{"compound": "rhombohedral ordered Hf0.4Zr0.6O2", "space_group": "R-3m", "system": "at 4 gigapascals", "method": "SevenNet-0 (machine-learned potential)", "volume per atom [Å³/atom]": 11.0}
{"compound": "monoclinic B8CoFe5Ni2", "space_group": "Pm", "system": "[100] axis strained uniaxially by -2%", "method": "PBEsol", "longest center-to-vertex distance in the Co coordination polyhedron [Å]": 2.115, "avg. transverse strain ε_T [%]": 0.767}
{"compound": "rhombohedral C3GeSn", "space_group": "R3m", "method": "PET-OMat-S (machine-learned potential)", "ΔH_f [eV per atom]": 0.97}
{"compound": "monoclinic AsOTa", "space_group": "P2_1/c", "method": "MACE-MPA-0 (machine-learned potential)", "lowest zone-center optical phonon frequency (negative if imaginary) [1/cm]": 13.60}